Computed values

Calculations on tetragonal Y₃LuZn₂In₂ (I4mm) with SevenNet-l3i5 (machine-learned potential) (remark: doubtful: it relaxed to a cell whose proportions differ from the given one's by over 8%) yield a ΔHf of -0.43 eV atom⁻¹.
Calculations on AgGaZn5 (P4/mmm) with GGA-PBEsol yield a ΔHf of 0.08 eV atom⁻¹.
Calculations on orthorhombic MgCdAs₄ (F222) (superlattice with 1/1 periodicity) with PBEsol+D3(BJ) (remark: doubtful: it includes the strain energy of another functional's geometry) yield a ΔHf of -0.09 eV atom⁻¹.
Calculations on orthorhombic La₂CoNi₅Cu₄ (Cmmm) with GGA-PBEsol yield a ΔHf of -0.19 eV atom⁻¹.
Calculations on monoclinic Ga₂BNP₂ (Cm) with LDA (remark: doubtful: it includes the strain energy of another functional's geometry) yield a ΔHf of -0.47 eV atom⁻¹.
With HSE, we obtain for tetragonal Y₂CoCuC (P4/mmm) a ΔHf of -0.26 eV atom⁻¹.
Calculations on triclinic Ru₂O₂IBr₃ (P1) with r²SCAN (remark: doubtful: it includes the strain energy of another functional's geometry) yield a ΔHf of -0.72 eV atom⁻¹.
With PET-OMat-S (machine-learned potential), we obtain for rhombohedral AlCl₃ (R3̄c) a ΔHf of -1.56 eV atom⁻¹. Experiment gives AlCl3 (C2/m) a formation enthalpy of -704 kJ/mol (298 K).
With r²SCAN, we obtain for tetragonal Zr₂PdGe (P4/mmm) a ΔHf of -0.58 eV atom⁻¹.
Calculations on tetragonal MgAl₂Se₄ (P4̄2m) with r²SCAN yield a ΔHf of -1.15 eV atom⁻¹.
Calculations on monoclinic In₂Sb₂Te₃SSe₂ (Pm) with HSE06+D3(BJ) yield a ΔHf of -0.19 eV atom⁻¹.
Calculations on orthorhombic AlInTe₂ (I222) with LDA yield a ΔHf of -0.21 eV atom⁻¹.
Calculations on antiperovskite Rb₃AuO with GGA-PBEsol yield a ΔHf of -0.63 eV atom⁻¹.
With HSE, we obtain for PdCuIn2 (Fm-3m) a ΔHf of -0.35 eV atom⁻¹.
With optB86b-vdW, we obtain for trigonal Li₂GeF₆ (P3̄1m) a ΔHf of -2.83 eV atom⁻¹.
With SevenNet-l3i5 (machine-learned potential), we obtain for orthorhombic NbWMo₄ (Cmm2) a ΔHf of -0.06 eV atom⁻¹.
With GGA-PBEsol, we obtain for hexagonal Zr₆HfAl (P6̄m2) a ΔHf of -0.12 eV atom⁻¹.
Calculations on RbNiPF6 (P3) with r²SCAN yield a ΔHf of -2.36 eV atom⁻¹.
With rMS-RPBEl, we obtain for MgAgGaSe3 (Cm) (remark: doubtful: it includes the strain energy of another functional's geometry) a ΔHf of -0.64 eV atom⁻¹.
Calculations on hexagonal WNbS₂Se₂ (P6̄m2) with LDA yield a ΔHf of -0.91 eV atom⁻¹.
With SCAN, we obtain for PbSn4SeTe4 (I4/mmm) (remark: doubtful: it includes the strain energy of another functional's geometry) a ΔHf of -0.28 eV atom⁻¹.
Calculations on tetragonal ScRhCu₂ (P4/mmm) with HSE (remark: doubtful: it includes the strain energy of another functional's geometry) yield a ΔHf of -0.55 eV atom⁻¹.
Calculations on TaCu2Al3 (P4mm) with HSE (remark: doubtful: it includes the strain energy of another functional's geometry) yield a ΔHf of -0.09 eV atom⁻¹.
Calculations on tetragonal NaGaGeS₄ (I4̄) with PET-OMAD-S (machine-learned potential) yield a ΔHf of -0.70 eV atom⁻¹.